CsNaCd2Sb2 in P-3m1
functional: DFT (PBEsol)
bulk modulus B: 26 GPa

Fr2NaGaCl3F3 in Fmm2
functional: HSE06 hybrid DFT
calculated band-gap energy: 5.01 eV

Mg6LaZr in P4/mmm
functional: DFT (PBEsol)
DOS within ~0.2 eV of EF: 0.594 states/eV per atom
arithmetic mean of the Voigt and Reuss shear moduli: 30.14 GPa
isotropic Young's modulus in the Voigt–Reuss–Hill (VRH) scheme: 73.87 GPa
C11: 99.25 GPa
C12: 5.17 GPa
C13: 32.02 GPa

MgGaAlSe3Te in P1
functional: N12
atomic volume: 26.7 Å³/atom

VSTe in R-3m
functional: r²SCAN+D3(BJ)
DOS within ~0.2 eV of EF: 0.579 states/eV per atom
spin polarization around the Fermi energy: 72.43 %
largest local spin magnetic moment μ_spin: 1.484 μ_B

RbO in Immm, in the CsO lattice
functional: DFT-LDA
mh* (harmonic average over directions): 3.148 m_0

InCdVBr6 in P312
functional: HISS
atomic volume: 29.0 Å³/atom

SrAsH in P21/m
functional: PBEsol0+SOC
bulk modulus B: 38 GPa

SrCaMgAsSb in Cmc21
functional: r2SCAN meta-GGA
remark: doubtful: two programs disagree under PBEsol
mh* (harmonic average over directions): 0.693 m_0

TiW2O8 in P-3m1, in the HfW2O8 lattice
functional: HISS
calculated band-gap energy: 4.58 eV

LiTaOsGe in F-43m
functional: WC
calculated band-gap energy: 0.53 eV

AgAuZnCl4 in I-4
functional: TM
remark: doubtful: it relaxed to a cell whose proportions differ from the given one's by over 8%
heat of formation: -0.54 eV per atom

RbInAsH in P3m1
functional: DD-r²SCANH
calculated Eg^dir: 1.605 eV

Y3ScS6 in Cm
functional: DFT-LDA
remark: doubtful: it includes the strain energy of another functional's geometry
heat of formation: -2.09 eV per atom

NaGaGeS4 in I-4
functional: vdW-DF3-opt2
conduction-band effective mass: 0.41 m_0

ordered Ga0.75Al0.25As0.25Sb0.25P0.5 in Pmm2
functional: HSE06 hybrid DFT
atomic volume: 23.0 Å³/atom